Sb₆₀Se₄₀ glass
functional: r²SCAN+rVV10
remark: a learned potential made the glass
density (d): 5.696 g/cm³
elastic modulus: 26.465 GPa
⟨CN⟩: 2.750
bond length (mean): 2.760 Å
energy of formation from the elements: -0.065 eV per atom